Computed values

tetragonal Sr5O4 (I4/m) / r²SCAN / net moment 0.00 μB per atom
hexagonal Ti4AlN4 (P63/mmc) / r²SCAN / net moment 0.00 μB per atom
tetragonal IrZr3 (I-42m) / r²SCAN / net moment 0.06 μB per atom
monoclinic MnCrSi2 (P21) / BEEF-vdW / net moment 0.58 μB per atom
rhombohedral V2PdF12 (R-3) / r2SCAN+U+rVV10 / net moment 0.00 μB per atom
cubic Al3Co4Fe (Im-3m) / r²SCAN / net moment 0.62 μB per atom
monoclinic GaBeB3O7 (P21/m) / HSE06 / net moment 0.00 μB per atom
trigonal YI2 (P-3m1) / r2SCAN+rVV10 / net moment 0.00 μB per atom
monoclinic NbO5As (P21/c) / r²SCAN / net moment 0.00 μB per atom
orthorhombic AlCoMgO4 (Imma) / r²SCAN / net moment 0.00 μB per atom
monoclinic ZnP3Cl2 (P2) / r²SCAN / net moment 0.00 μB per atom
tetragonal GaCu2BTe4 (I-4) / r2SCAN+rVV10 / net moment 0.00 μB per atom
Hf2GaGe2Te (Cmcm) / r2SCAN+rVV10 / net moment 0.00 μB per atom
Sc3IrO6 (R-3) / r²SCAN / net moment 0.00 μB per atom
orthorhombic Fe3VB4 (Pmm2) / r²SCAN / net moment 0.78 μB per atom
trigonal Ga3Rh2Mn (P-3m1) / r²SCAN / net moment 0.00 μB per atom
Ba7Ca16BeBr48 (Cm) / r2SCAN0 / net moment 0.00 μB per atom
SrCdSiSe4 (Ama2) / r²SCAN / net moment 0.00 μB per atom
monoclinic NbTiAgO5 (P21/m) / r²SCAN / net moment 0.00 μB per atom
hexagonal ScLa3Sb5 (P63/mcm) / r2SCAN+rVV10 / net moment 0.00 μB per atom
Sc4IrGa12 (Im-3m) / r²SCAN / net moment 0.00 μB per atom
triclinic Sn2ZnCdO6 (P-1) / HSEsol / net moment 0.00 μB per atom
orthorhombic Lu10Li10O19 (Imm2) / r²SCAN / net moment 0.00 μB per atom
Al2SeS2 (Cc) / r2SCAN+rVV10 / net moment 0.00 μB per atom
hexagonal Ti2ON (P-62m) / r²SCAN / net moment 0.00 μB per atom
rhombohedral BaRb3IO6 (R-3c) / r²SCAN / net moment 0.00 μB per atom
triclinic MgV2Si4O11HF (P1) / r2SCAN+U / net moment 0.00 μB per atom
orthorhombic Nb3PrO9 (Pna21) / r²SCAN (remark: 4f moments left out) / net moment 0.00 μB per atom
Sr7W5O22 (P-1) / HSE06 / net moment 0.00 μB per atom
trigonal PuRbCl6 (P-31c) / r2SCAN+U / net moment 0.00 μB per atom
NiPt2 (P-3m1) / r²SCAN / net moment 0.00 μB per atom
triclinic AlGa3In2As6 (P1) / r2SCAN+rVV10 / net moment 0.00 μB per atom